Calculated properties

monoclinic HfO2 in P21/c, Si on Hf's site next to a vacancy of O, charge -1, spin 1/2, on the O site with 3 Hf at a mean 2.08 Å, about C1 symmetry, nucleus: O with 1 Si at 1.74 Å and 2 Hf at 2.09 to 2.13 Å, 1.74 Å from the atom with the most spin | DFT-HSE06 (remark: the sign means little, as η is near 1) | oxygen-17 quadrupole coupling constant (QCC): -2.62 MHz | quadrupole asymmetry parameter: 0.92
α-Al2O3 in R-3c, Cu on Al's site, charge 0, spin 1, about C3 symmetry, nucleus: O with 3 Al at 1.84 to 1.95 Å and 1 Cu at 1.93 Å, 1.93 Å from the atom with the most spin, mean of 3 alike | r²SCAN on HSE06 geometries | oxygen-17 quadrupole coupling constant (QCC): -3.54 MHz | Voronoi spin population of the atom: 0.145 electrons
quartz (silica) in P3221, no. 154, Ir-for-Si substitution, charge 0, spin 3/2, about C1 symmetry, nucleus: O with 1 Si at 1.62 Å and 1 Ir at 1.86 Å, 1.86 Å from the atom with the most spin, mean of 2 alike | r²SCAN on HSE06 geometries | oxygen-17 quadrupole coupling constant (QCC): -4.54 MHz | Voronoi spin population of the atom: 0.247 electrons
tetragonal SrTiO3 in I4/mcm, Al on Ti's site, charge 0, spin 1/2, about C1 symmetry, nucleus: O with 1 Al at 1.90 Å, 1 Ti at 1.96 Å and 4 Sr at 2.75 to 2.78 Å, 2.61 Å from the atom with the most spin | DD-PBE0 on HSE06 geometries (remark: this charge is never the stable one; some of the distortion may be the host's own; the sign means little, as η is near 1) | oxygen-17 quadrupole coupling constant (QCC): 2.16 MHz
IGZO in P2/m, no. 10, W-for-In substitution paired with an In monovacancy, Ga and Zn ordered in rows, charge +2, spin 1, on the In site with 6 O at a mean 2.19 Å and the In site with 6 O at a mean 2.19 Å, about C2 symmetry, nucleus: O with 1 Zn at 2.04 Å and 2 In at 2.20 to 2.22 Å, with the most spin, mean of 2 alike | r²SCAN on HSE06 geometries | oxygen-17 quadrupole coupling constant (QCC): -11.4 MHz | Voronoi spin population of the atom: 0.742 electrons
monoclinic zirconia in P21/c, no. 14, C-for-O substitution, charge +3, spin 1/2, on the O site with 3 Zr at a mean 2.09 Å, about C1 symmetry, nucleus: O with 4 Zr at 2.11 to 2.32 Å, 4.22 Å from the atom with the most spin | r²SCAN on HSE06 geometries | oxygen-17 quadrupole coupling constant (QCC): 0.72 MHz | Voronoi spin population of the atom: 0.015 electrons
zinc oxide, Mn-for-Zn substitution, charge +1, spin 2, about Cs symmetry, nucleus: O with 1 Mn at 1.94 Å and 3 Zn at 2.00 to 2.02 Å, 1.94 Å from the atom with the most spin | r²SCAN on HSE06 geometries | oxygen-17 quadrupole coupling constant (QCC): -1.23 MHz | Voronoi spin population of the atom: 0.080 electrons
monoclinic gallium oxide, Cr-for-Ga substitution, charge +2, spin 1/2, on the Ga site with 4 O at a mean 1.84 Å, about Cs symmetry, nucleus: O with 1 Cr at 1.71 Å and 2 Ga at 1.92 to 2.13 Å, 1.71 Å from the atom with the most spin, mean of 2 alike | DD-PBE0 on HSE06 geometries (remark: the sign means little, as η is near 1) | oxygen-17 quadrupole coupling constant (QCC): 3.08 MHz